{"compound": "B1 Cu2 Ga1 Se4(102) surface", "space_group": "I-4, No. 82", "method": "r2SCAN+rVV10", "E_surf [J m⁻²]": 0.58}
{"compound": "SrPd2Sn4", "space_group": "Cmcm", "system": "(401) surface", "method": "r2SCAN+rVV10", "E_surf [J m⁻²]": 0.94}
{"compound": "As3 Sb1 Te6(10-1) surface", "space_group": "P21/m, No. 11", "method": "r2SCAN+rVV10", "E_surf [J m⁻²]": 0.27}
{"compound": "Hf4 N8 Zr3(010) surface", "space_group": "C2/m, No. 12", "method": "DFT (r2SCAN)", "E_surf [J m⁻²]": 1.54}
{"compound": "TiW3P4", "space_group": "Pm", "system": "(10-1) surface", "method": "DFT (r2SCAN)", "E_surf [J m⁻²]": 1.55}
{"compound": "Co7 Fe3(31-2) surface", "space_group": "C2/m, No. 12", "method": "DFT (r2SCAN)", "E_surf [J m⁻²]": 2.52}
{"compound": "As4 Be1 Sn2 Zn1(112) surface", "space_group": "I-42m, No. 121", "method": "r2SCAN+rVV10", "remark": "may be polar", "E_surf [J m⁻²]": 0.99}
{"compound": "Y2MgGa2", "space_group": "P4/mbm", "system": "(211) surface", "method": "DFT (PBEsol)", "E_surf [J m⁻²]": 1.27}
{"compound": "K2 O2 Zn1(101) surface", "space_group": "Ibam, No. 72", "method": "DFT (r2SCAN)", "E_surf [J m⁻²]": 0.48}
{"compound": "CaGa2S4", "space_group": "Cccm", "system": "(011) surface", "method": "r2SCAN+rVV10", "E_surf [J m⁻²]": 0.38}
{"compound": "Cu3 S4 V1(211) surface", "space_group": "P-43m, No. 215", "method": "DFT (r2SCAN)", "remark": "may be polar", "E_surf [J m⁻²]": 0.73}
{"compound": "Cd2 Dy1(11-22) surface", "space_group": "P6/mmm, No. 191", "method": "DFT (r2SCAN)", "E_surf [J m⁻²]": 1.02}
{"compound": "orthorhombic LaTiO3", "space_group": "Pnma", "system": "(010) surface", "method": "r2SCAN+rVV10", "E_surf [J m⁻²]": 1.60}
{"compound": "HfVGe", "space_group": "I4/mmm", "system": "(110) surface", "method": "DFT (r2SCAN)", "E_surf [J m⁻²]": 2.09}
{"compound": "TaSb3O7", "space_group": "P1", "system": "(100) surface", "method": "r2SCAN+rVV10", "E_surf [J m⁻²]": 0.51}
{"compound": "Bi1 O1 S1(101) surface", "space_group": "I4/mmm, No. 139", "method": "r2SCAN+rVV10", "E_surf [J m⁻²]": 0.61}
{"compound": "Bi5 Cu4 S10(201) surface", "space_group": "C2/m, No. 12", "method": "DFT (PBEsol)", "remark": "perhaps lowered by a distortion", "E_surf [J m⁻²]": 0.33}
{"compound": "N4 Ta2 Y1(130) surface", "space_group": "Cmcm, No. 63", "method": "DFT (r2SCAN)", "E_surf [J m⁻²]": 1.44}
{"compound": "Hf1 Sc1 Si2(100) surface", "space_group": "Amm2, No. 38", "method": "DFT (r2SCAN)", "E_surf [J m⁻²]": 1.66}
{"compound": "Y2Bi2O", "space_group": "C2/m", "system": "(40-1) surface", "method": "r2SCAN+rVV10", "E_surf [J m⁻²]": 0.81}
{"compound": "ordered ZnTe0.5S0.5(112) surface", "space_group": "P-4m2, No. 115", "method": "r2SCAN+rVV10", "E_surf [J m⁻²]": 0.44}
{"compound": "Hf3 Sc1(130) surface", "space_group": "Cmcm, No. 63", "method": "DFT (r2SCAN)", "E_surf [J m⁻²]": 1.85}
{"compound": "Rh4ZnSi2", "space_group": "P4/mmm", "system": "(101) surface", "method": "DFT (r2SCAN)", "E_surf [J m⁻²]": 1.99}
{"compound": "Ca1 O3 Sr2(102) surface", "space_group": "Fddd, No. 70", "method": "DFT (r2SCAN)", "E_surf [J m⁻²]": 0.82}